crystal  symmetry  system  theory  result
Cd2AsI  I-42d  -  HSE06 hybrid DFT  calculated direct band gap 1.465 eV
Ta2CoNi3  R-3m  -  DFT (PBEsol)  min. optical phonon freq. at Γ (imag. as negative) 28.01 cm^-1
LaRu2RhB2  Cmmm  constrained to the YRu2RhB2 lattice  r2SCAN meta-GGA  N(E) within ~0.2 eV of EF 0.435 states/eV per atom; intraband plasma frequency ωp (isotropic average) 4.414 eV; orientation-averaged ρλ product 12.83 10⁻¹⁶ Ω m²
CaAg4Zn2  I4/mmm  -  WC  N(E) within ~0.2 eV of EF 0.353 states/eV per atom